crystal, space group, measured, theory, result
PmTaO4, C2/c, -, r2SCAN, calculated density 8.26 g/cm^3; energy relative to competing phases -65 meV/atom
HgCdAsBr, Pmma, -, r2SCAN+rVV10, calculated density 6.38 g/cm^3; energy relative to competing phases 27 meV/atom; cohesion energy 2.07 eV per atom
Cs2SiAs2, Ibam, -, r2SCAN+rVV10, calculated density 4.22 g/cm^3; energy relative to competing phases -95 meV/atom; cohesion energy 3.12 eV per atom
KTaO3, Pm-3m, density = 7.012 g/cm³ (cubic perovskite), r2SCAN+rVV10, calculated density 7.05 g/cm^3; energy relative to competing phases -95 meV/atom; cohesion energy 6.55 eV per atom
KBaNbO4, I4mm, -, r2SCAN, calculated density 5.06 g/cm^3; cohesion energy 5.83 eV per atom
Zn12As2S15, Cm, -, r2SCAN+rVV10, calculated density 3.97 g/cm^3; energy relative to competing phases 41 meV/atom; cohesion energy 3.29 eV per atom
LuNi2B2C, I4/mmm, -, r2SCAN, calculated density 8.68 g/cm^3; energy relative to competing phases -19 meV/atom; cohesion energy 6.16 eV per atom; density of states at the Fermi level 0.55 per eV per atom
KPtTl, F-43m, -, r2SCAN, calculated density 7.69 g/cm^3; energy relative to competing phases 253 meV/atom; density of states at the Fermi level 0.50 per eV per atom
CsTmS2, P63/mmc, -, r2SCAN+rVV10, calculated density 5.50 g/cm^3
HoNiSb, F-43m, -, r2SCAN, calculated density 9.23 g/cm^3; energy relative to competing phases -109 meV/atom
AgAuF4, I4/mcm, -, r2SCAN, calculated density 7.17 g/cm^3; energy relative to competing phases -87 meV/atom; cohesion energy 2.92 eV per atom
S3Br, P-1, -, r2SCAN+rVV10, calculated density 2.81 g/cm^3; energy relative to competing phases 47 meV/atom; cohesion energy 2.66 eV per atom